DFT results

Task: estimate the PET-OMat-S (machine-learned potential) result for In₂GaAlSb₄ (R3m).
Answer: Voigt–Reuss–Hill shear modulus 21.16 GPa, E_VRH 54.28 GPa, elastic stiffness coefficient c11 74.28 GPa, elastic stiffness coefficient c12 28.11 GPa, elastic stiffness coefficient c13 22.60 GPa and elastic stiffness coefficient c33 79.25 GPa

Task: estimate the DFT (PBE) result for cubic cesium strontium bromide.
Answer: Voigt–Reuss–Hill shear modulus 8.10 GPa, E_VRH 20.92 GPa, elastic stiffness coefficient c11 38.85 GPa, elastic stiffness coefficient c12 5.70 GPa and elastic stiffness coefficient c44 4.79 GPa

Task: estimate the PET-MAD-S 1.6 (machine-learned potential) result for Hg₄SSe₂Te (P3m1) (using the Cd₄SSe₂Te cell parameters).
Answer: Voigt–Reuss–Hill shear modulus 12.25 GPa, E_VRH 34.05 GPa, elastic stiffness coefficient c11 68.34 GPa, elastic stiffness coefficient c12 45.33 GPa, elastic stiffness coefficient c13 38.72 GPa and elastic stiffness coefficient c33 81.79 GPa